crystal & space group & functional & result & lab value \\
\hline
InGeTe₃(0001) surface & P3̄1m & r²SCAN+rVV10 & IP 5.5 eV & - \\
BaCaGe & Pnma & r2SCAN & total magnetic moment per atom 0.0 μB per atom & - \\
B4C & Cm & GW (G0W0@r²SCAN) & computed E_gap 4.0 eV & B4C (R-3m): band gap = 2.09 eV (optical measurements) \\
MgZr₃Zn₄ & I4/mmm & r2SCAN & ΔE_f -0.3 eV per atom & - \\